First-principles data

gas-phase dissociative ionization e⁻ + ReO3Me → ReO2Me⁺ + O + 2 e⁻; PBE0-D3(BJ)//ωB97X-D3(BJ) (remark: not checked against measurements); thermochemical threshold energy at 0 K 15.38 eV
gas-phase dissociative electron attachment e⁻ + Si(tBu)Cl3 → Si(tBu)Cl2 + Cl⁻; r²SCAN-D4//ωB97X-D3(BJ) (remark: not checked against measurements); thermochemical threshold energy at 0 K 1.10 eV
gas-phase reaction e + CF<sub>3</sub>COOH → HOCO⁺ + CF<sub>3</sub> + 2e, parent molecule: trifluoroacetic acid; PBE0-D3(BJ)//ωB97X-D3(BJ); thermochemical threshold energy at 0 K 11.80 eV
gas-phase dissociative electron attachment e⁻ + GeH2(NMe3) → GeH2⁻ + NMe3; CCSD(T)//ωB97X-D3(BJ) (remark: not checked against measurements); thermochemical threshold energy at 0 K 0.17 eV
the gas-phase dissociative electron attachment e⁻ + Fe(CO)4(SMe2) → Fe(CO)4⁻ + Me2S; B2GP-PLYP-D3(BJ)//ωB97X-D3(BJ) (remark: not checked against measurements; the double hybrid and the other functionals disagree; spin-contaminated); thermochemical threshold energy at 0 K 0.75 eV
gas-phase ion-pair formation e⁻ + Cu(NMe2) → Cu⁺ + NMe2⁻ + e⁻; B2GP-PLYP-D3(BJ)//ωB97X-D3(BJ) (remark: not checked against measurements); thermochemical threshold energy at 0 K 9.29 eV
dissociative electron attachment to gas-phase IrO<sub>2</sub>H<sub>2</sub> yielding H⁻ and IrO<sub>2</sub>H; ωB97M-V//ωB97X-D3(BJ) (remark: not checked against measurements); thermochemical threshold energy at 0 K 1.08 eV
F⁻ + SiBrI<sub>2</sub>⁺ ion-pair channel of gas-phase SiFBrI<sub>2</sub> under electron impact; ωB97M-V//ωB97X-D3(BJ) (remark: not checked against measurements); thermochemical threshold energy at 0 K 10.24 eV
gas-phase reaction e + Lu(OH)<sub>2</sub> → OH⁺ + Lu(OH) + 2e; PBE0-D3(BJ)//ωB97X-D3(BJ) (remark: not checked against measurements); thermochemical threshold energy at 0 K 17.45 eV
dissociative electron ionisation of an isolated Co(CO)(NO) molecule into Co(CO)⁺, neutral NO and 2 outgoing electrons; ωB97M-V//ωB97X-D3(BJ) (remark: not checked against measurements; unsure, as CCSD(T) disagrees; spin-contaminated); thermochemical threshold energy at 0 K 8.50 eV
the gas-phase dissociative electron attachment e⁻ + MoF3Cl3 → MoF3Cl2 + Cl⁻; CCSD(T)//ωB97X-D3(BJ) (remark: not checked against measurements; some of this molecule's thresholds have a large triples correction); thermochemical threshold energy at 0 K -1.92 eV
the gas-phase dissociative electron attachment e⁻ + ZrCl3(SMe) → ZrCl3⁻ + SMe; PBE0-D3(BJ)//ωB97X-D3(BJ) (remark: not checked against measurements; a ground state's spin is unsure); thermochemical threshold energy at 0 K 2.24 eV